SrAg₂ZnF₈ [No. 2]
functional: DFT-r2SCAN
E_hull: 60 meV per atom
cohesive energy (E_coh): 3.66 eV per atom
ρ_calc: 5.11 g cm⁻³